Computed values

Compound; Symmetry; Case; Method; Remark; Axial component (A∥ − A_iso)/2 of the ¹⁹⁵Pt hyperfine tensor [MHz]
diamond cubic Si; Fd-3m; Pt on Si's site next to Se on Si's site, charge 0, spin 1, about C3v symmetry, nucleus: Pt with 3 Si at 2.31 to 2.32 Å and 1 Se at 2.50 Å, part of the defect and with the most spin; r²SCAN on HSE06 geometries; "transition-metal guests' couplings missed their lab check; the ground state is unsure; sensitive to the k-mesh; rough, as it's sensitive to the k-mesh; the orbital term is left out, and may be large; in a test radical the isotropic part was over 25% off the all-electron value"; -140